Simulation summary

Calculations on strontium nickel germanide (Sr2NiGe3) (space group Pmm2, No. 25) with r2SCAN meta-GGA yield a C44 of 30.2 GPa, a C55 of 46.4 GPa and a C66 of 35.0 GPa.
With r2SCAN meta-GGA, we obtain for strontium nickel silicide (SrNiSi3) (space group I4mm, No. 107) a C11 of 164 GPa, a C12 of 58.4 GPa, a C13 of 63.3 GPa, a C33 of 176 GPa, a C44 of 76.0 GPa and a C66 of 59.4 GPa.
With r2SCAN meta-GGA, we obtain for the La-Mg-Cu-Ga compound LaMgCuGa (space group F-43m, No. 216) a C11 of 96.2 GPa, a C12 of 45.2 GPa and a C44 of 28.9 GPa.
Calculations on Cs5Nb2S4Cl9 (space group Immm, No. 71) with r2SCAN+rVV10 yield a C11 of 33.1 GPa, a C12 of 9.1 GPa, a C13 of 8.7 GPa, a C22 of 30.1 GPa, a C23 of 17.4 GPa and a C33 of 34.8 GPa.